Simulation summary

HfIrPdZn [I-4m2] was studied in r2SCAN, where its formation energy equals -0.77 eV/atom.
Within r²SCAN+rVV10, FeInUSe$_{3}$ [Cmcm] is found to have a formation energy of -0.86 eV/atom.
Nb$_{2}$V$_{3}$W$_{6}$ [C2/m] was studied in r2SCAN, where its formation energy equals -0.05 eV/atom.
Fe3O4 [Cmcm] was studied in r²SCAN+U, where its formation energy equals -1.56 eV/atom. Experimentally, Fe3O4 (cubic, Fd-3m) has a formation enthalpy of -1118 kJ/mol.